Computed values

Within rev-vdW-DF2//r2SCAN+rVV10, the reaction NiCp2 → C10H9Ni* + H* (by C-H scission, with the H going to the surface's N; NiCp2 = bis(cyclopentadienyl)nickel) on bare TiN(100) (1.16 nm² cell) (remark: r2SCAN+rVV10 missed its lab check on barriers; a higher saddle may lie on the way; a lower path may exist; the adsorbed molecule has a nearly broken bond) is found to have an activation barrier relative to the adsorbed state of 1.50 eV.

The reaction Cl* + Hf(MeCp)2Me(OMe) → OMe* + Hf(MeCp)2MeCl (Hf(MeCp)2Me(OMe) = methoxo(methyl)bis(methylcyclopentadienyl)hafnium) on chlorinated monoclinic HfO2(-111), with 2.3 terminal Cl and 6.9 bridging Cl per nm² (1.31 nm² cell) was studied in HSE06-D3(BJ)//r2SCAN+rVV10 (remark: r2SCAN+rVV10 missed its lab check on barriers; includes the strain of a crowded layer), where its activation barrier relative to the adsorbed state equals 2.01 eV and its transition-state energy referenced to the reactants at infinite separation equals 1.06 eV.